{"formula": "In2CTe", "sg": "R3m", "case": "neutral Te-site vacancy, 28-atom cell", "xc": "DFT-PBE", "mean radial displacement of the defect's first coordination shell (positive outward) [Å]": -0.221, "maximum host-atom displacement Δr_max [Å]": 0.436}
{"formula": "HfSnO4", "sg": "Cmmm", "case": "neutral Sn-on-Hf antisite, 24-atom cell", "xc": "DFT-PBE", "mean radial displacement of the defect's first coordination shell (positive outward) [Å]": 0.001, "maximum host-atom displacement Δr_max [Å]": 0.012}
{"formula": "Sr2SnS4", "sg": "Ama2", "case": "neutral S-on-Sn antisite, 28-atom cell", "xc": "DFT-PBE", "mean radial displacement of the defect's first coordination shell (positive outward) [Å]": -0.113, "maximum host-atom displacement Δr_max [Å]": 0.544}
{"formula": "Al6PAs2Sb3", "sg": "P3m1", "case": "neutral Al-on-Sb antisite (site 1 of 3), 48-atom cell", "xc": "DFT-PBEsol", "mean radial displacement of the defect's first coordination shell (positive outward) [Å]": -0.064, "maximum host-atom displacement Δr_max [Å]": 0.128}
{"formula": "PbBi2ZrO6", "sg": "R3", "case": "neutral Bi vacancy (site 1 of 2), 30-atom cell", "xc": "DFT (LDA)", "mean radial displacement of the defect's first coordination shell (positive outward) [Å]": 0.386, "maximum host-atom displacement Δr_max [Å]": 0.602}
{"formula": "In7P5As2", "sg": "P1", "case": "neutral In-on-P antisite (site 3 of 3), 28-atom cell", "xc": "DFT-PBEsol", "mean radial displacement of the defect's first coordination shell (positive outward) [Å]": 0.169, "maximum host-atom displacement Δr_max [Å]": 0.274}
{"formula": "TiSnS3Se", "sg": "P3m1", "case": "neutral S-on-Se antisite, 24-atom cell", "xc": "PBE+D3(BJ)", "mean radial displacement of the defect's first coordination shell (positive outward) [Å]": -0.037, "maximum host-atom displacement Δr_max [Å]": 0.037}
{"formula": "W2Mo2Se7Te", "sg": "P3m1", "case": "neutral W vacancy (site 2 of 2), 36-atom cell", "xc": "PBE+D3(BJ)", "mean radial displacement of the defect's first coordination shell (positive outward) [Å]": -0.010, "maximum host-atom displacement Δr_max [Å]": 0.059}
{"formula": "Ti2CN", "sg": "Pmmn", "case": "neutral N-on-C antisite, 32-atom cell", "xc": "DFT-PBEsol", "mean radial displacement of the defect's first coordination shell (positive outward) [Å]": 0.009, "maximum host-atom displacement Δr_max [Å]": 0.018}
{"formula": "CdS", "sg": "R3m", "case": "neutral S-site vacancy, under -0.75% of biaxial strain in the (111) plane, 32-atom cell", "xc": "DFT-PBEsol", "mean radial displacement of the defect's first coordination shell (positive outward) [Å]": -0.309, "maximum host-atom displacement Δr_max [Å]": 0.568}
{"formula": "pyrite-type PdSe2", "case": "neutral Pd-site vacancy, 24-atom cell", "xc": "DFT-PBE", "mean radial displacement of the defect's first coordination shell (positive outward) [Å]": 0.040, "maximum host-atom displacement Δr_max [Å]": 0.070}
{"formula": "Hf4ZrN5", "sg": "I4/m", "case": "neutral N vacancy (next to 4 Hf and 2 Zr), 30-atom cell", "xc": "DFT (r2SCAN)", "mean radial displacement of the defect's first coordination shell (positive outward) [Å]": -0.004, "maximum host-atom displacement Δr_max [Å]": 0.040}
{"formula": "CoFe", "sg": "Pm-3m", "case": "neutral Fe-site vacancy, 32-atom cell", "xc": "DFT-PBEsol", "mean radial displacement of the defect's first coordination shell (positive outward) [Å]": -0.022, "maximum host-atom displacement Δr_max [Å]": 0.024}
{"formula": "ordered Ga0.5Al0.5P", "sg": "P3m1", "case": "neutral Al-site vacancy, 36-atom cell", "xc": "DFT-PBEsol", "mean radial displacement of the defect's first coordination shell (positive outward) [Å]": -0.146, "maximum host-atom displacement Δr_max [Å]": 0.149}
{"formula": "PtTl2", "sg": "I4/mcm", "case": "neutral Tl-on-Pt antisite, 24-atom cell", "xc": "DFT (r2SCAN)", "mean radial displacement of the defect's first coordination shell (positive outward) [Å]": 0.114, "maximum host-atom displacement Δr_max [Å]": 0.144}
{"formula": "ordered Hf0.5Zr0.5O2", "sg": "P21/c", "case": "neutral Zr-on-Hf antisite, 36-atom cell", "xc": "DFT (LDA)", "mean radial displacement of the defect's first coordination shell (positive outward) [Å]": 0.018, "maximum host-atom displacement Δr_max [Å]": 0.022}
{"formula": "ordered Hf0.75Zr0.25O2", "sg": "P2/m", "case": "neutral Zr-on-Hf antisite (site 2 of 2), 24-atom cell", "xc": "DFT-PBE", "mean radial displacement of the defect's first coordination shell (positive outward) [Å]": 0.009, "maximum host-atom displacement Δr_max [Å]": 0.011}
{"formula": "MoSeTe", "sg": "P3m1", "case": "neutral Te-site vacancy (site 1 of 4), 36-atom cell", "xc": "rev-vdW-DF2", "mean radial displacement of the defect's first coordination shell (positive outward) [Å]": -0.029, "maximum host-atom displacement Δr_max [Å]": 0.037}
{"formula": "InGaAl4Sb6", "sg": "P3m1", "case": "neutral Al-on-Sb antisite (site 4 of 6), 36-atom cell", "xc": "DFT-PBE", "mean radial displacement of the defect's first coordination shell (positive outward) [Å]": -0.134, "maximum host-atom displacement Δr_max [Å]": 0.168}
{"formula": "ordered Zr0.5Ti0.5C", "sg": "P4/mmm", "case": "neutral C-site vacancy (next to 4 Ti and 2 Zr), 32-atom cell", "xc": "DFT-PBE", "mean radial displacement of the defect's first coordination shell (positive outward) [Å]": 0.107, "maximum host-atom displacement Δr_max [Å]": 0.152}
{"formula": "B20 RuSi", "case": "neutral Si-on-Ru antisite, 32-atom cell", "xc": "DFT-PBEsol", "mean radial displacement of the defect's first coordination shell (positive outward) [Å]": -0.002, "maximum host-atom displacement Δr_max [Å]": 0.190}
{"formula": "Zn2GeSiN4", "sg": "Pc", "case": "neutral Si vacancy, 32-atom cell", "xc": "DFT-PBEsol", "mean radial displacement of the defect's first coordination shell (positive outward) [Å]": 0.219, "maximum host-atom displacement Δr_max [Å]": 0.279}
{"formula": "ordered Cd0.5Zn0.5Te", "sg": "R3m", "case": "neutral Zn-site vacancy, 28-atom cell", "xc": "DFT-PBE", "mean radial displacement of the defect's first coordination shell (positive outward) [Å]": -0.084, "maximum host-atom displacement Δr_max [Å]": 0.286}
{"formula": "Sn4S7Se", "sg": "P1", "case": "neutral Se-on-Sn antisite (site 4 of 4), 24-atom cell", "xc": "r2SCAN+D3(BJ)", "mean radial displacement of the defect's first coordination shell (positive outward) [Å]": -0.017, "maximum host-atom displacement Δr_max [Å]": 0.041}